Computed values

α-cristobalite SiO2(101) with 4.9 single silanols per nm², etch step (*NH)(*O)2SiF + HF(g) + NH3(g) → (*O)2SiF2···*NH2 + NH3(g) (HF adding across the Si-N back bond, with NH3 as the proton's relay; NH in place of one of the site's O neighbours), 1.63 nm² cell | rev-vdW-DF2//r2SCAN+rVV10 (remark: not checked against measurements) | reaction energy (from the separated reactants to the separated products): -0.45 eV | reaction energy (from the separated reactants to the adsorbed products, before desorption): -1.03 eV | desorption energy of the gaseous product: 0.59 eV
HCOOH* → CHOH* + O* step on the (10-15) facet of Ru precovered with 1.2 DMBD per nm², 1.69 nm² cell, dmbd: 2,3-dimethylbutadiene | optB88-vdW//rev-vdW-DF2 (remark: not checked against measurements; an adsorbed state may be short-lived) | reaction energy (each species adsorbed separately): -0.76 eV
reaction Ni(tmeda)(CH3)Cl* → Ni(tmeda)Cl* + CH3* on Ni(111), tmeda: tetramethylethylenediamine | optB88-vdW//rev-vdW-DF2 (remark: this method puts whole depositions too far uphill) | reaction energy (each species adsorbed separately): -0.94 eV
reaction Ni(Me-amd)2* + H* → Ni(Me-amd)* + HMe-amd* on Al-terminated Ni2Al3(10-11), HMe-amd: N,N'-dimethylacetamidine, Me-amd: N,N'-dimethylacetamidinate | rev-vdW-DF2 (remark: this method puts whole depositions too far uphill) | reaction energy (each species adsorbed separately): -0.62 eV